Compound, Case, Functional, Remark, EFS relative to isolated DB⁰ + H2(g) + h⁺ at the In0.5Ga0.5As VBM [eV]
a Ga dangling bond (backed by three As) near the interface of Al2O3 on In0.5Ga0.5As(110), "1.2 Å into the In0.5Ga0.5As from interface 1, the upper (110) face of In0.5Ga0.5As against Al2O3, total charge +1, reaction: Ga-H + H on an anion → bare Ga + H2", HISS, one path at one site in one model; an end point may not be fully relaxed; the products have a lower arrangement; not checked against measurements, -0.75